Relaxed structures from a DFT study of interstitial Ag in GaAl7N8 (Cm)

They can include metastable forms and reference structures, such as a clean host or a free molecule. Learned potentials proposed many of the starting structures, and made any amorphous part.

A periodic cell (AgAl28Ga4N32, charge -2, net moment 1 μB), relaxed in HSE06 with forces of up to 0.15 eV/Å left:
65
Lattice="-5.0094 -6.2314 -5.3961 5.0094 -6.2314 5.3961 -5.0098 -6.2314 5.3975" pbc="T T T"
Al -5.057 -7.837 -2.753
Al -2.723 -6.262 -1.982
N -4.562 -6.253 -1.932
Al -2.5 -9.351 -1.798
Al -2.5 -3.138 -1.784
N -4.384 -9.279 -1.736
Ga -0.654 -5.682 -0.563
N -2.562 -6.248 -0.134
N -1.977 -12.451 0.021
N -6.905 -9.404 -0.041
Al 0.013 -9.365 0.03
Ga -4.993 -9.346 0.044
N -1.898 -9.332 0.013
Al -4.805 -6.241 -0.018
Al -0.036 -3.259 -0.009
N -1.989 -3.053 0.037
Ga -0.032 -0.047 -0.008
Al -5.029 -12.463 0.067
Al -7.565 -10.907 0.86
N -4.394 -10.923 0.924
Al -2.511 -10.893 0.913
N 0.572 -10.948 0.878
Al -2.517 -7.789 0.899
Al -2.549 -4.64 0.9
N 0.565 -1.61 0.87
N -4.429 -7.799 0.999
Ag 0.797 -6.293 1.062
N 0.89 -8.319 1.217
N 0.948 -4.208 1.258
N -6.968 -10.918 2.637
N -6.943 -14.037 2.667
Al -5.023 -14.026 2.708
N -1.924 -14.043 2.702
Al -5.004 -10.867 2.702
N -1.916 -10.887 2.695
Al -0.039 -10.898 2.656
N -1.871 -7.795 2.69
N -1.884 -4.664 2.694
Al 0.019 -7.899 2.802
Al -4.961 -7.78 2.767
Al 0.028 -4.599 2.8
N -4.342 -12.481 3.389
N -4.403 -15.561 3.631
Al -2.511 -15.573 3.595
Al -2.471 -12.468 3.629
N -4.36 -9.321 3.593
Al -2.498 -9.346 3.594
N -4.326 -6.23 3.587
Al -2.442 -6.237 3.597
Al 2.501 -6.244 3.614
N 0.622 -9.442 3.654
N 0.584 -6.247 3.686
N -1.785 -12.478 5.41
N -1.882 -9.323 5.358
Ga 0.025 -9.347 5.443
N -1.919 -6.251 5.41
Al -2.559 -7.839 6.266
N 0.586 -7.761 6.337
Al 2.466 -7.759 6.325
Al -2.317 -14.119 6.367
N 0.566 -10.902 6.406
Al -2.297 -10.847 6.373
N -1.82 -14.034 8.197
N -1.809 -10.92 8.214
Al 0.044 -10.91 8.179

A periodic cell (AgAl28Ga4N32, net moment 1 μB), relaxed in HSE06:
65
Lattice="-5.0094 -6.2314 -5.3961 5.0094 -6.2314 5.3961 -5.0098 -6.2314 5.3975" pbc="T T T"
Al -4.944 -7.815 -2.718
Al -7.523 -9.379 -1.81
N -4.375 -9.377 -1.817
Al -2.487 -9.378 -1.773
N -4.403 -6.255 -1.801
Al -2.507 -6.235 -1.8
Al -5.028 -12.415 -0.033
N -6.963 -9.377 -0.017
Ga -5.016 -9.378 0.002
N -1.893 -9.378 0.017
Al -5.034 -6.342 -0.033
N -1.972 -6.239 0.001
Al -7.522 -10.926 0.883
N -4.388 -10.949 0.916
Al -2.503 -10.938 0.879
N 0.611 -10.918 0.874
N -4.39 -7.806 0.915
Al -2.504 -7.819 0.879
N 0.611 -7.837 0.874
Al -2.764 -4.803 0.9
Ag -0.977 -3.159 0.903
N 0.875 -4.795 0.964
N 0.888 -1.487 0.967
N -1.875 -10.999 2.645
Al -0.007 -10.985 2.632
N -1.875 -7.756 2.645
Al -0.007 -7.772 2.632
N -1.934 -14.05 2.666
N -6.911 -10.915 2.688
Al -4.985 -10.906 2.707
Al -4.985 -7.85 2.707
N -1.931 -4.707 2.664
Al 0.069 -4.71 2.684
N -6.883 -14.041 2.79
Al -5.023 -14.03 2.779
Al -2.306 -9.378 3.432
N 0.443 -9.379 3.414
N -4.213 -9.378 3.485
Al 2.376 -9.379 3.521
N -4.407 -15.61 3.598
N -4.388 -12.464 3.571
Al -2.499 -12.5 3.582
N -4.389 -6.292 3.571
Al -2.498 -6.256 3.583
N 0.608 -6.271 3.594
Al 2.503 -6.29 3.596
N -1.879 -12.569 5.347
Al -3.972 -9.366 5.329
N 2.194 -9.383 5.339
N -1.873 -6.185 5.345
Al -5.003 -15.609 5.4
Ga -5 -12.441 5.401
N -2.025 -9.377 5.367
Ga 0.15 -9.379 5.354
Ga -5 -6.315 5.403
N 3.038 -6.286 5.396
Al -2.513 -14.062 6.28
Al 2.255 -7.729 6.294
N 0.369 -11.06 6.362
Al -2.258 -11.047 6.356
Al -2.247 -7.704 6.358
N 0.373 -7.698 6.361
N -1.901 -14.073 8.085
Al -0.017 -10.958 8.176
N -1.878 -10.947 8.184

A periodic cell (AgAl28Ga4N32, charge -3), relaxed in HSE06:
65
Lattice="-5.0094 -6.2314 -5.3961 5.0094 -6.2314 5.3961 -5.0098 -6.2314 5.3975" pbc="T T T"
Al -5.053 -7.851 -2.775
N -4.583 -6.258 -1.979
Al -2.742 -6.219 -1.999
N -4.373 -9.295 -1.765
Al -2.492 -9.335 -1.787
Ga -0.676 -5.825 -0.533
N -6.868 -9.395 -0.07
N -2.726 -6.171 -0.149
N -6.94 -12.467 0.016
N -1.986 -12.444 0.026
Ga -4.957 -9.343 0.036
N -1.909 -9.334 0.02
Al -4.757 -6.226 -0.021
Al -0.068 -3.322 -0.04
N -2.009 -3.037 0.019
Ga -0.039 -0.06 -0.006
Al -5.04 -12.449 0.083
Al 0.015 -9.282 0.057
Al -7.59 -10.863 0.845
N 0.549 -10.948 0.848
N -4.405 -10.917 0.941
Al -2.522 -10.885 0.923
Al -2.423 -7.715 0.86
Al -2.579 -4.608 0.88
N 0.558 -1.645 0.851
N -4.407 -7.803 0.999
Ag 0.789 -6.413 1.05
N 0.914 -4.297 1.213
N 1.029 -8.456 1.337
N -6.988 -10.892 2.61
Al -0.036 -10.887 2.636
N -1.914 -14.051 2.685
N -6.948 -14.014 2.672
Al -5.015 -14.001 2.739
Al -5.026 -10.878 2.747
N -1.904 -10.871 2.693
N -1.869 -7.795 2.706
N -1.883 -4.665 2.675
Al 0.025 -7.914 2.824
Al -4.928 -7.779 2.765
Al 0.033 -4.625 2.779
N -4.276 -12.463 3.345
Al -2.502 -15.57 3.586
N -4.394 -15.544 3.65
Al -2.436 -12.465 3.617
N -4.357 -9.326 3.594
Al -2.502 -9.347 3.598
Al 2.484 -9.35 3.583
N -4.322 -6.22 3.592
Al -2.441 -6.231 3.595
Al 2.5 -6.237 3.616
N 0.599 -9.458 3.698
N 0.581 -6.25 3.699
N -1.752 -12.477 5.402
N -1.909 -9.328 5.374
Ga -0.005 -9.341 5.474
Al -2.569 -7.83 6.264
N 0.568 -7.752 6.347
Al 2.45 -7.753 6.32
Al -2.246 -14.12 6.38
Al -2.317 -10.878 6.37
N 0.536 -10.871 6.447
N -1.779 -14.012 8.222
N -1.822 -10.906 8.218
Al 0.033 -10.893 8.208

A periodic cell (AgAl28Ga4N32, charge +3, net moment 2 μB), relaxed in DD-RSH-CAM with forces of up to 0.12 eV/Å left:
65
Lattice="-5.0094 -6.2314 -5.3961 5.0094 -6.2314 5.3961 -5.0098 -6.2314 5.3975" pbc="T T T"
Al -4.898 -7.736 -2.59
N -4.379 -9.379 -1.829
Al -2.483 -9.378 -1.777
N -4.389 -6.206 -1.77
Al -2.492 -6.217 -1.801
N -6.963 -9.379 -0.021
Ga -5.016 -9.378 0.014
N -1.895 -9.378 0.002
Al 0.004 -9.379 0.006
Al -5.042 -6.297 -0.008
N -1.961 -6.238 -0.011
N -2.482 -3.147 -0.05
N -4.391 -10.974 0.894
Al -7.52 -10.923 0.88
Al -2.503 -10.937 0.858
N 0.617 -10.921 0.896
N -4.391 -7.783 0.895
Al -2.503 -7.819 0.858
N 0.617 -7.836 0.896
Al -2.727 -4.826 0.89
N 0.695 -4.692 0.928
N 0.696 -1.602 0.929
Ag -0.827 -3.146 1.302
N -1.89 -14.072 2.644
N -1.869 -10.981 2.636
N -1.869 -7.775 2.635
N -1.89 -4.685 2.644
N -6.924 -14.034 2.747
Al 0.007 -10.953 2.655
N -6.899 -10.925 2.673
Al -4.996 -10.935 2.667
Al -4.997 -7.821 2.668
Al 0.008 -7.803 2.654
Al -5.04 -14.047 2.754
Al 0.111 -4.79 2.805
Al -2.368 -9.378 3.373
N -4.386 -12.483 3.547
N -4.295 -9.378 3.476
N 0.536 -9.378 3.512
Al 2.446 -9.379 3.472
N -4.384 -6.273 3.548
N -4.429 -15.61 3.595
Al -2.55 -15.61 3.618
Al -2.502 -12.474 3.572
Al -2.501 -6.282 3.573
N 0.622 -6.318 3.624
Al 2.519 -6.309 3.595
Al -3.98 -9.378 5.236
N -2.083 -9.379 5.345
Ga -5.026 -12.496 5.372
N -1.916 -12.527 5.358
Ga -0.008 -9.378 5.354
Ga -5.025 -6.261 5.372
N 3.049 -6.287 5.385
N -1.915 -6.229 5.359
Al -0.032 -6.228 5.386
Al -2.51 -14.065 6.275
N 0.432 -10.984 6.333
N 0.432 -7.772 6.332
Al 2.282 -7.698 6.286
Al -2.336 -11.023 6.353
Al -2.336 -7.734 6.352
N -1.89 -14.064 8.068
N -1.915 -10.953 8.143
Al -0.031 -10.942 8.15

A periodic cell (AgAl28Ga4N32, charge +2, net moment 1 μB), relaxed in DD-RSH-CAM:
65
Lattice="-5.0094 -6.2314 -5.3961 5.0094 -6.2314 5.3961 -5.0098 -6.2314 5.3975" pbc="T T T"
Al -4.93 -7.764 -2.648
Al -7.539 -9.378 -1.797
N -4.385 -9.379 -1.841
Al -2.489 -9.378 -1.784
N -4.394 -6.23 -1.786
Al -2.496 -6.224 -1.796
N -6.959 -9.378 -0.022
Ga -5.01 -9.378 0
N -1.895 -9.378 0.001
Al -5.035 -6.309 -0.018
N -1.957 -6.235 -0.004
N -4.386 -10.966 0.904
Al -7.517 -10.92 0.876
Al -2.498 -10.937 0.864
N 0.617 -10.914 0.896
N -4.386 -7.79 0.904
Al -2.498 -7.82 0.864
N 0.617 -7.842 0.896
Al -2.73 -4.831 0.915
N 0.757 -4.718 0.933
N 0.756 -1.576 0.933
Ag -0.89 -3.147 1.118
N -1.873 -10.98 2.643
N -1.873 -7.776 2.643
N -1.913 -14.049 2.665
Al 0.002 -10.964 2.654
N -6.903 -10.922 2.676
Al -4.992 -10.929 2.682
Al -4.992 -7.827 2.682
Al 0.002 -7.792 2.653
Al 0.08 -4.761 2.748
N -1.913 -4.707 2.665
N -6.909 -14.032 2.757
Al -5.033 -14.042 2.76
Al -2.364 -9.378 3.393
N -4.29 -9.378 3.505
N 0.512 -9.378 3.504
Al 2.417 -9.378 3.462
N -4.42 -15.61 3.595
N -4.387 -12.477 3.554
Al -2.5 -12.488 3.58
N -4.387 -6.279 3.554
Al -2.499 -6.269 3.581
N 0.616 -6.295 3.61
Al 2.514 -6.301 3.6
Al -3.958 -9.378 5.284
N 2.44 -9.378 5.323
Al -5.002 -15.61 5.4
Ga -5.001 -12.476 5.388
N -1.896 -12.54 5.362
N -2.062 -9.378 5.356
Ga -0.011 -9.378 5.366
Ga -5 -6.281 5.388
N 3.053 -6.29 5.393
N -1.896 -6.217 5.363
Al -0.025 -6.216 5.378
Al -2.507 -14.068 6.272
N 0.43 -10.997 6.335
N 0.429 -7.759 6.335
Al 2.279 -7.693 6.311
Al -2.346 -11.049 6.361
Al -2.347 -7.708 6.362
N -1.894 -14.066 8.073
N -1.899 -10.955 8.153
Al -0.024 -10.946 8.156

A periodic cell (AgAl28Ga4N32, charge +1), relaxed in DD-RSH-CAM:
65
Lattice="-5.0094 -6.2314 -5.3961 5.0094 -6.2314 5.3961 -5.0098 -6.2314 5.3975" pbc="T T T"
Al -4.948 -7.787 -2.671
Al -7.53 -9.378 -1.807
N -4.388 -9.379 -1.836
Al -2.495 -9.378 -1.778
N -4.404 -6.243 -1.793
Al -2.504 -6.226 -1.791
Al -5.042 -12.437 -0.019
N -6.966 -9.378 -0.019
Ga -5.017 -9.379 -0.001
N -1.898 -9.378 0.01
Al -5.041 -6.319 -0.019
N -1.966 -6.23 0.002
N -4.393 -10.959 0.907
Al -7.522 -10.918 0.887
Al -2.505 -10.944 0.869
N 0.612 -10.921 0.887
N -4.393 -7.798 0.906
Al -2.505 -7.812 0.869
N 0.612 -7.836 0.886
Al -2.738 -4.79 0.906
N 0.786 -4.716 0.942
Ag -0.881 -3.144 0.945
N 0.786 -1.577 0.942
N -1.877 -10.994 2.64
Al -0.006 -10.971 2.644
N -1.878 -7.763 2.64
Al -0.006 -7.785 2.643
N -1.917 -14.051 2.668
N -6.909 -10.917 2.689
Al -4.991 -10.92 2.691
Al -4.991 -7.837 2.691
N -1.917 -4.704 2.667
Al 0.06 -4.739 2.724
N -6.906 -14.035 2.773
Al -5.035 -14.034 2.768
Al -2.314 -9.378 3.405
N 0.471 -9.378 3.449
N -4.254 -9.378 3.497
Al 2.394 -9.379 3.524
N -4.418 -15.61 3.595
N -4.39 -12.469 3.564
Al -2.501 -12.498 3.581
N -4.39 -6.287 3.564
Al -2.501 -6.258 3.581
N 0.606 -6.282 3.603
Al 2.506 -6.299 3.605
Al -3.917 -9.379 5.28
Al -5.003 -15.61 5.4
Ga -5.003 -12.458 5.395
N -1.901 -12.55 5.364
N -2.036 -9.378 5.357
Ga 0.16 -9.379 5.364
N 2.336 -9.379 5.352
Ga -5.003 -6.299 5.395
N 3.043 -6.295 5.398
N -1.901 -6.207 5.364
Al -2.512 -14.07 6.283
Al 2.27 -7.735 6.302
Al -2.305 -11.038 6.361
N 0.402 -11.037 6.356
Al -2.306 -7.719 6.361
N 0.402 -7.72 6.356
N -1.9 -14.072 8.086
N -1.897 -10.953 8.169
Al -0.026 -10.955 8.164

A periodic cell (AgAl28Ga4N32, net moment 1 μB), relaxed in DD-RSH-CAM:
65
Lattice="-5.0094 -6.2314 -5.3961 5.0094 -6.2314 5.3961 -5.0098 -6.2314 5.3975" pbc="T T T"
Al -5.031 -7.73 -2.778
N -4.618 -9.35 -1.977
Al -7.307 -9.349 -1.952
Al -2.751 -9.398 -1.928
N -4.426 -6.222 -1.827
Al -2.537 -6.242 -1.807
Al -2.5 -3.113 -1.788
Ag -0.973 -8.562 -0.508
N -1.961 -12.417 -0.004
N -7.042 -9.356 -0.011
Ga -4.856 -9.362 -0.016
N -2.806 -9.383 -0.014
N -2.011 -6.247 0.003
N -1.903 -3.112 0.003
Al -2.659 -10.939 0.916
Al -2.523 -4.667 0.876
N 0.616 -4.641 0.874
N 0.602 -1.567 0.863
Al -7.303 -11.027 0.968
N -4.588 -11.03 0.963
N 0.816 -10.945 0.961
N -4.629 -7.671 0.967
Al -2.745 -7.745 0.97
N 0.895 -7.718 1.022
N -1.882 -13.956 2.635
N -1.893 -10.881 2.642
Al 0.022 -10.882 2.648
N -1.883 -4.74 2.636
Al -0.031 -4.736 2.621
N -6.949 -14.038 2.662
Al -4.938 -14.026 2.669
N -1.917 -7.793 2.663
Al 0.027 -7.795 2.661
N -6.887 -10.916 2.776
Al -5.017 -10.914 2.752
Al -5.026 -7.764 2.78
N -4.175 -15.606 3.461
N -4.351 -12.455 3.543
N 0.616 -9.344 3.542
Al -2.47 -12.433 3.558
N -4.4 -9.342 3.587
Al -2.501 -9.347 3.561
N -4.382 -6.199 3.559
Al -2.493 -6.239 3.575
N 0.591 -6.227 3.585
Al 2.487 -6.211 3.597
N -1.876 -12.394 5.338
N -1.884 -6.292 5.348
Ga -5.002 -18.627 5.387
Al -3.969 -15.601 5.431
Ga -4.953 -12.494 5.391
Al -0.012 -12.392 5.354
Al -5.009 -9.34 5.383
N -1.959 -9.345 5.361
Ga -0.01 -9.343 5.373
Al -0.014 -6.286 5.362
Al -2.505 -10.894 6.26
N 0.601 -10.915 6.296
Al -2.522 -7.8 6.255
N 0.625 -7.769 6.28
Al 2.511 -7.774 6.26
Al -2.248 -13.904 6.368
N -1.925 -10.895 8.069
Al 0.022 -10.879 8.086
N -1.865 -14.007 8.193

A periodic cell (AgAl28Ga4N32, charge -1), relaxed in DD-RSH-CAM:
65
Lattice="-5.0094 -6.2314 -5.3961 5.0094 -6.2314 5.3961 -5.0098 -6.2314 5.3975" pbc="T T T"
Al -4.935 -7.777 -2.676
N -4.355 -9.347 -1.851
Al -2.358 -3.133 -1.93
Al -7.495 -9.338 -1.79
Al -2.464 -9.337 -1.813
N -4.418 -6.194 -1.803
Al -2.526 -6.19 -1.792
Ga -0.056 -6.224 -0.06
Al -4.961 -12.321 0.026
N -6.948 -9.353 0.004
Ga -5.007 -9.287 -0.029
N -1.868 -9.336 -0.014
N -1.979 -6.206 -0.003
N -1.85 -3.094 -0.022
N 0.619 -7.768 0.834
Al -7.494 -10.918 0.893
Al -2.485 -10.902 0.863
N 0.649 -10.907 0.867
N -4.366 -10.798 0.885
Al -2.501 -7.782 0.868
N -4.378 -7.74 0.88
N 0.509 -4.673 0.928
Al -2.505 -4.643 0.898
N 0.608 -1.578 0.926
N -4.058 -13.447 1.158
Al -5.019 -14.06 2.623
Al 0.008 -10.919 2.636
Al 0.012 -7.77 2.573
N -6.838 -10.946 2.658
Al -4.957 -10.932 2.659
N -1.895 -10.924 2.658
Al -4.965 -7.778 2.652
N -1.881 -7.81 2.667
N -1.901 -4.662 2.712
Al -0.02 -4.644 2.698
N -6.983 -13.961 2.753
N -1.795 -14.034 2.76
N 0.788 -9.365 3.114
Al -2.526 -9.378 3.54
N -4.435 -9.344 3.538
N -4.357 -15.59 3.649
N -4.391 -12.456 3.574
Al -2.508 -12.48 3.564
N -4.311 -6.282 3.562
Al -2.433 -6.251 3.585
N 0.61 -6.188 3.555
Al 2.527 -6.231 3.564
Ag 0.801 -8.453 4.898
N 3.167 -6.173 5.319
Al -4.969 -15.577 5.402
N -1.918 -12.483 5.374
Al -0.005 -12.458 5.383
N -2.262 -9.463 5.364
Al -4.937 -9.348 5.371
Ga -4.943 -6.236 5.361
N -1.86 -6.249 5.396
Al -2.506 -14.027 6.273
Al -2.676 -11.032 6.282
Ga -0.598 -9.564 6.327
Al -2.505 -7.798 6.317
N 0.637 -11.076 6.39
Al 2.712 -7.674 6.363
N -1.839 -13.981 8.042
N -1.888 -10.914 8.051
Al 0.079 -10.949 8.187

A periodic cell (AgAl28Ga4N32, charge -2, net moment 1 μB), relaxed in DD-RSH-CAM with forces of up to 0.14 eV/Å left:
65
Lattice="-5.0094 -6.2314 -5.3961 5.0094 -6.2314 5.3961 -5.0098 -6.2314 5.3975" pbc="T T T"
Al -5.058 -7.836 -2.753
Al -2.732 -6.264 -1.98
N -4.565 -6.253 -1.93
Al -2.5 -9.351 -1.797
Al -2.502 -3.138 -1.783
N -4.383 -9.277 -1.738
Ga -0.657 -5.706 -0.566
N -2.566 -6.243 -0.136
N -1.976 -12.452 0.024
N -6.904 -9.405 -0.039
Al 0.016 -9.363 0.033
Ga -4.991 -9.345 0.042
N -1.899 -9.334 0.015
Al -4.809 -6.24 -0.014
Al -0.034 -3.261 -0.006
N -1.992 -3.052 0.038
Ga -0.028 -0.045 -0.007
Al -5.027 -12.463 0.061
Al -7.564 -10.908 0.863
N -4.393 -10.925 0.922
Al -2.511 -10.894 0.914
N 0.573 -10.946 0.881
Al -2.517 -7.787 0.895
Al -2.553 -4.638 0.9
N 0.566 -1.608 0.873
N -4.428 -7.798 0.999
Ag 0.8 -6.292 1.061
N 0.896 -8.326 1.223
N 0.951 -4.202 1.261
N -6.967 -10.921 2.642
N -6.945 -14.036 2.668
Al -5.022 -14.024 2.706
N -1.924 -14.044 2.704
Al -5 -10.867 2.697
N -1.916 -10.886 2.696
Al -0.039 -10.899 2.657
N -1.87 -7.795 2.69
N -1.883 -4.663 2.694
Al 0.022 -7.903 2.798
Al -4.96 -7.78 2.764
Al 0.032 -4.594 2.797
N -4.343 -12.478 3.385
N -4.403 -15.562 3.631
Al -2.511 -15.574 3.597
Al -2.472 -12.468 3.628
N -4.36 -9.32 3.59
Al -2.498 -9.345 3.594
N -4.327 -6.229 3.583
Al -2.442 -6.237 3.595
Al 2.506 -6.244 3.62
N 0.621 -9.443 3.653
N 0.589 -6.247 3.679
N -1.794 -12.478 5.415
N -1.883 -9.32 5.357
Ga 0.026 -9.345 5.442
N -1.918 -6.25 5.408
Al -2.559 -7.839 6.266
N 0.586 -7.757 6.336
Al 2.465 -7.759 6.326
Al -2.321 -14.126 6.368
N 0.565 -10.902 6.407
Al -2.302 -10.839 6.375
N -1.82 -14.034 8.196
N -1.809 -10.92 8.213
Al 0.043 -10.909 8.177

A periodic cell (AgAl28Ga4N32, charge -3), relaxed in DD-RSH-CAM:
65
Lattice="-5.0094 -6.2314 -5.3961 5.0094 -6.2314 5.3961 -5.0098 -6.2314 5.3975" pbc="T T T"
Al -5.055 -7.848 -2.774
N -4.586 -6.257 -1.976
Al -2.751 -6.221 -1.997
N -4.373 -9.292 -1.765
Al -2.493 -9.336 -1.787
Ga -0.678 -5.847 -0.534
N -6.869 -9.397 -0.068
N -2.727 -6.17 -0.15
N -6.939 -12.466 0.012
N -1.984 -12.447 0.03
Ga -4.956 -9.343 0.036
N -1.912 -9.341 0.02
Al -4.758 -6.226 -0.017
Al -0.065 -3.322 -0.037
N -2.011 -3.037 0.021
Ga -0.035 -0.057 -0.005
Al -5.037 -12.45 0.077
Al 0.016 -9.281 0.058
Al -7.589 -10.864 0.848
N -4.405 -10.92 0.939
Al -2.523 -10.888 0.925
N 0.55 -10.945 0.852
Al -2.425 -7.719 0.856
Al -2.581 -4.608 0.88
N 0.559 -1.642 0.854
N -4.408 -7.802 1
Ag 0.797 -6.405 1.052
N 0.919 -4.286 1.218
N 1.03 -8.457 1.337
N -6.988 -10.897 2.614
Al -0.038 -10.888 2.637
N -1.915 -14.051 2.687
N -6.95 -14.014 2.673
Al -5.014 -14.001 2.737
Al -5.022 -10.878 2.744
N -1.905 -10.871 2.694
N -1.867 -7.794 2.706
N -1.881 -4.664 2.676
Al 0.028 -7.917 2.818
Al -4.929 -7.78 2.763
Al 0.036 -4.619 2.777
N -4.279 -12.462 3.343
Al -2.501 -15.57 3.588
N -4.393 -15.546 3.648
Al -2.439 -12.465 3.617
Al 2.483 -9.352 3.585
N -4.357 -9.324 3.593
Al -2.502 -9.345 3.597
N -4.323 -6.221 3.587
Al -2.442 -6.231 3.593
Al 2.506 -6.237 3.623
N 0.599 -9.457 3.695
N 0.587 -6.249 3.691
N -1.762 -12.476 5.408
N -1.908 -9.324 5.373
Ga -0.003 -9.339 5.471
Al -2.569 -7.829 6.264
Al 2.45 -7.754 6.322
N 0.569 -7.749 6.346
Al -2.251 -14.128 6.382
Al -2.32 -10.868 6.371
N 0.538 -10.87 6.446
N -1.781 -14.012 8.22
N -1.822 -10.908 8.217
Al 0.033 -10.893 8.204

A periodic cell (AgAl28Ga4N32, net moment 1 μB), relaxed in DD-RSH-CAM with forces of up to 0.12 eV/Å left:
65
Lattice="-5.0094 -6.2314 -5.3961 5.0094 -6.2314 5.3961 -5.0098 -6.2314 5.3975" pbc="T T T"
Al -4.938 -7.807 -2.711
Al -7.526 -9.379 -1.811
N -4.374 -9.376 -1.824
Al -2.484 -9.378 -1.775
N -4.403 -6.251 -1.797
Al -2.507 -6.233 -1.798
Al -5.031 -12.418 -0.028
N -6.965 -9.377 -0.019
Ga -5.015 -9.378 0
N -1.896 -9.378 0.015
Al -5.037 -6.339 -0.028
N -1.975 -6.238 0.002
N -4.389 -10.951 0.914
Al -7.523 -10.924 0.883
Al -2.504 -10.939 0.879
N 0.611 -10.917 0.875
N -4.391 -7.804 0.914
Al -2.505 -7.818 0.879
N 0.611 -7.837 0.875
Al -2.765 -4.8 0.899
Ag -0.971 -3.158 0.911
N 0.87 -4.785 0.967
N 0.882 -1.499 0.971
N -1.872 -10.998 2.644
Al -0.006 -10.981 2.631
N -1.872 -7.758 2.644
Al -0.006 -7.777 2.632
N -1.931 -14.053 2.662
N -6.912 -10.914 2.688
Al -4.983 -10.907 2.706
Al -4.983 -7.849 2.706
N -1.928 -4.705 2.661
Al 0.075 -4.716 2.689
N -6.884 -14.038 2.789
Al -5.026 -14.028 2.777
Al -2.306 -9.378 3.429
N 0.447 -9.379 3.413
N -4.206 -9.378 3.478
Al 2.378 -9.378 3.529
N -4.41 -15.61 3.597
N -4.385 -12.465 3.568
Al -2.495 -12.5 3.58
N -4.386 -6.29 3.569
Al -2.495 -6.256 3.581
N 0.606 -6.275 3.597
Al 2.502 -6.292 3.598
N -1.881 -12.567 5.348
Al -3.971 -9.367 5.321
N 2.188 -9.383 5.346
N -1.875 -6.187 5.347
Al -5.004 -15.609 5.4
Ga -4.998 -12.439 5.401
N -2.031 -9.377 5.366
Ga 0.158 -9.378 5.356
Ga -4.997 -6.318 5.402
N 3.035 -6.286 5.396
Al -2.514 -14.064 6.28
Al 2.253 -7.73 6.292
N 0.372 -11.062 6.364
Al -2.266 -11.047 6.356
Al -2.257 -7.705 6.358
N 0.376 -7.696 6.363
N -1.902 -14.073 8.085
Al -0.019 -10.96 8.173
N -1.878 -10.95 8.182

A periodic cell (AgAl28Ga4N32, charge -3), relaxed in DD-RSH-CAM with forces of up to 0.26 eV/Å left:
65
Lattice="-5.0094 -6.2314 -5.3961 5.0094 -6.2314 5.3961 -5.0098 -6.2314 5.3975" pbc="T T T"
Al -5.01 -7.833 -2.758
N -4.532 -6.241 -1.95
Al -2.66 -6.25 -1.946
Al -2.506 -9.347 -1.802
Al -2.506 -3.131 -1.792
N -4.383 -9.282 -1.726
Ga -0.71 -5.977 -0.616
N -6.92 -9.387 -0.055
N -1.985 -12.46 0.03
Ga -5.012 -9.364 0.049
N -1.926 -9.338 0.021
Al -0.005 -9.308 0.026
Al -4.752 -6.24 0.009
N -2.757 -6.25 -0.035
Al -0.027 -3.269 0.015
N -1.967 -3.092 0.03
Al -5.029 -12.468 0.068
Al -7.579 -10.886 0.839
N 0.561 -1.596 0.849
N -4.409 -10.932 0.925
Al -2.525 -10.904 0.928
N 0.564 -10.914 0.851
Al -2.571 -7.805 0.919
Al -2.556 -4.664 0.914
N -4.478 -7.846 1.037
Ag 0.816 -6.243 1.04
N 0.897 -8.289 1.224
N 0.967 -4.165 1.276
N -6.973 -14.068 2.618
N -6.997 -10.86 2.591
Al 0.006 -10.882 2.645
N -1.864 -14.069 2.685
Al -5.026 -13.976 2.744
Al -5.022 -10.925 2.727
N -1.859 -10.859 2.679
N -1.885 -7.8 2.699
N -1.887 -4.662 2.709
Al 0.016 -7.887 2.793
Al -4.981 -7.805 2.792
Al 0.025 -4.586 2.798
N -4.153 -12.465 3.28
Al -2.512 -15.559 3.589
N -4.402 -15.548 3.633
Al -2.367 -12.464 3.598
N -4.382 -9.363 3.619
Al -2.504 -9.364 3.59
N -4.337 -6.234 3.58
Al -2.452 -6.236 3.594
Al 2.494 -6.238 3.626
N 0.627 -9.418 3.656
N 0.578 -6.239 3.68
N -1.889 -9.32 5.339
N -1.754 -12.47 5.416
Ga 0.017 -9.332 5.444
Ga 4.972 -6.257 5.389
N -1.925 -6.244 5.402
Al -2.57 -7.842 6.247
N 0.589 -7.761 6.337
Al 2.472 -7.777 6.333
Al -2.311 -14.106 6.368
N 0.539 -10.86 6.431
Al -2.281 -10.832 6.376
N -1.834 -14.02 8.211
N -1.815 -10.923 8.226
Al 0.036 -10.893 8.189
